Calculated properties

| formula | system | functional | remark | E_TS relative to neutral DB + HCl(g) [eV] |
|---|---|---|---|---|
| near-interface As dangling bond back-bonded to three Ga atoms in HfO2/GaAs(110) | 1.2 Å into the GaAs from interface 2, the lower (110) face of GaAs against HfO2, total charge 0, reaction: among the atoms of As• + HCl, a step that breaks As-H, Hf-Cl and Hf-Cl and forms As-Cl, Hf-H and Hf-H | r2SCAN | one path at one site in one model; a more direct path may be much lower; not checked against measurements | 1.66 |
| SiO2 on Si0.5Ge0.5(001) strained to Si | Si dangling bond (backed by two Si and one Ge, a model of the Pb1 centre) near the interface, 1.0 Å into the Si0.5Ge0.5 from interface 1, total charge 0, reaction: Si• + HCl → Si-Cl + H | LC-ωPBE | one path at one site in one model; a route with other bond changes is lower; not checked against measurements | 2.06 |